DFT-HSE06 predicts that Pb on Hf's site in monoclinic HfO2 in P21/c (charge +1, spin 1/2, about C1 symmetry, nucleus: Pb with 7 O at 2.10 to 2.35 Å, part of the defect, 2.35 Å from the atom with the most spin) (remark: the isotropic part lacks core polarization) has a ²⁰⁷Pb hyperfine tensor eigenvalue smallest in absolute value of -51.9 MHz, a lead-207 (²⁰⁷Pb) principal hyperfine value, middle in size of -57.4 MHz and a principal ²⁰⁷Pb hyperfine value, largest in magnitude of -70.9 MHz.